First-principles data

Q: What does HSE12 give for Te-site Bi in TiHfSe<sub>3</sub>Te (P3m1, No. 156) (site fraction 1/4)?
A: The mean density of states in a window of roughly ±0.4 eV centred on E<sub>F</sub> is 0.261 states/eV per atom.

Q: What does r²SCAN give for Heusler Co<sub>2</sub>MnSi (Fm-3m, No. 225)?
A: The mean density of states in a window of roughly ±0.4 eV centred on E<sub>F</sub> is 0.297 states/eV per atom, the spin polarisation in the vicinity of the Fermi level is 87.70 % and the largest atomic spin magnetic moment is 3.151 Bohr magnetons.
As measured, Co2MnSi (Fm-3m) has an ordered moment of 3.6 μB (L21, for Mn).

Task: estimate the HSE06+D3(BJ) result for WMoNb<sub>2</sub>Se<sub>8</sub> (Pm, No. 6).
Answer: mean density of states in a window of roughly ±0.4 eV centred on E<sub>F</sub> 0.301 states/eV per atom

Q: What does r²SCAN give for a neutral Mo-site vacancy (next to 5 Se and 1 Te) in Mo<sub>3</sub>TaSe<sub>7</sub>Te (Cm, No. 8) (24-atom supercell)?
A: The mean density of states in a window of roughly ±0.4 eV centred on E<sub>F</sub> is 0.409 states/eV per atom.

Task: estimate the r2SCAN+SOC result for Cu<sub>5</sub>Ag (P4/mmm, No. 123).
Answer: mean density of states in a window of roughly ±0.4 eV centred on E<sub>F</sub> 0.293 states/eV per atom

Q: What does r²SCAN give for ScIrBi (F-43m)?
A: The mean density of states in a window of roughly ±0.4 eV centred on E<sub>F</sub> is 0.768 states/eV per atom.

Q: What does r²SCAN give for Pt-site Ga in Al<sub>3</sub>NiPt<sub>2</sub> (P-4m2, No. 115) (site fraction 1/8)?
A: The mean density of states in a window of roughly ±0.4 eV centred on E<sub>F</sub> is 0.504 states/eV per atom.

Q: What does HSE06 give for a neutral Zr-on-Ni antisite in Zn<sub>3</sub>Ni<sub>2</sub>PtZr<sub>3</sub> (P31m, No. 157) (27-atom supercell)?
A: The mean density of states in a window of roughly ±0.4 eV centred on E<sub>F</sub> is 0.518 states/eV per atom.

Q: What does HSE12s give for a neutral Pt-on-Rh antisite in PtRh (I4<sub>1</sub>/amd, No. 141) (32-atom supercell)?
A: The mean density of states in a window of roughly ±0.4 eV centred on E<sub>F</sub> is 1.179 states/eV per atom.

Q: What does vdW-DF-C09 give for a neutral Se vacancy in CuAsSe (Pnma) (24-atom cell)?
A: The mean density of states in a window of roughly ±0.4 eV centred on E<sub>F</sub> is 0.171 states/eV per atom.

Task: estimate the HSE06 result for Sb-site Ge (4-fold site) in Zn<sub>7</sub>Ru<sub>9</sub>Sb<sub>8</sub> (Fm-3m, No. 225) (site fraction 1/8).
Answer: mean density of states in a window of roughly ±0.4 eV centred on E<sub>F</sub> 0.515 states/eV per atom

Task: estimate the r²SCAN result for a neutral Ta vacancy in Ta2TiO6 (P42/mnm) (36-atom cell).
Answer: mean density of states in a window of roughly ±0.4 eV centred on E<sub>F</sub> 0.206 states/eV per atom, spin polarisation in the vicinity of the Fermi level 49.72 %, net magnetic moment of the simulation cell (spin only) 2.997 Bohr magnetons and largest atomic spin magnetic moment 0.698 Bohr magnetons

Q: What does r2SCAN+rVV10 give for a neutral H interstitial in Hf3Co2Ni2Si5 (Pmm2) (24-atom cell)?
A: The mean density of states in a window of roughly ±0.4 eV centred on E<sub>F</sub> is 0.442 states/eV per atom.

Q: What does GGA-PBEsol give for PdCu2 (I4/mmm)?
A: The mean density of states in a window of roughly ±0.4 eV centred on E<sub>F</sub> is 0.342 states/eV per atom.

Q: What does optB88-vdW give for a neutral La-site vacancy in In<sub>3</sub>Ag<sub>2</sub>RhLa<sub>3</sub> (P31m, No. 157) (27-atom supercell)?
A: The mean density of states in a window of roughly ±0.4 eV centred on E<sub>F</sub> is 0.840 states/eV per atom.

Task: estimate the HISS result for Sb-site Bi in Pd<sub>6</sub>SiSb<sub>2</sub> (P31m, No. 157) (site fraction 1/12).
Answer: mean density of states in a window of roughly ±0.4 eV centred on E<sub>F</sub> 0.247 states/eV per atom

Task: estimate the r2SCAN+SOC result for ZrHf<sub>7</sub>Si<sub>2</sub>C<sub>4</sub> (Cm, No. 8).
Answer: mean density of states in a window of roughly ±0.4 eV centred on E<sub>F</sub> 0.382 states/eV per atom

Q: What does GGA-PBEsol give for Pd<sub>4</sub>Ni<sub>4</sub>PtFeMn<sub>2</sub> (P1, No. 1)?
A: The mean density of states in a window of roughly ±0.4 eV centred on E<sub>F</sub> is 0.836 states/eV per atom, the spin polarisation in the vicinity of the Fermi level is -13.85 %, the largest atomic spin magnetic moment is 3.632 Bohr magnetons and the ΔH<sub>mix</sub> relative to Mn<sub>2</sub>FePtNi<sub>8</sub> (Cm) and Mn<sub>2</sub>FePtPd<sub>8</sub> (Cm) is 38.92 meV atom⁻¹.

Task: estimate the optB88-vdW result for Ir-site Ru in Ir<sub>2</sub>SrGe<sub>2</sub> (I4/mmm, No. 139) (site fraction 1/10).
Answer: mean density of states in a window of roughly ±0.4 eV centred on E<sub>F</sub> 0.294 states/eV per atom

Q: What does r2SCAN+D3(BJ) give for Cu-site Au (site 4 of 4) in AlCu<sub>2</sub>Ag<sub>2</sub> (P3m1, No. 156) (Au doping level: 25%)?
A: The mean density of states in a window of roughly ±0.4 eV centred on E<sub>F</sub> is 0.274 states/eV per atom.

Q: What does BEEF-vdW give for MoRhP (Pnma)?
A: The mean density of states in a window of roughly ±0.4 eV centred on E<sub>F</sub> is 0.490 states/eV per atom.

Task: estimate the r²SCAN result for Si-site Ge in CoTaSi (Pnma, No. 62) (site fraction 1/8).
Answer: mean density of states in a window of roughly ±0.4 eV centred on E<sub>F</sub> 0.402 states/eV per atom

Q: What does GGA-PBEsol give for C-site Cl (site 3 of 3) in Nb<sub>2</sub>Ta<sub>4</sub>C<sub>5</sub> (C2/m, No. 12) (Cl doping level: 20%)?
A: The mean density of states in a window of roughly ±0.4 eV centred on E<sub>F</sub> is 0.433 states/eV per atom.

Q: What does r²SCAN give for a neutral Ge-site vacancy (site 5 of 11) in SnGe<sub>11</sub> (Pm, No. 6) (24-atom supercell)?
A: The mean density of states in a window of roughly ±0.4 eV centred on E<sub>F</sub> is 0.168 states/eV per atom.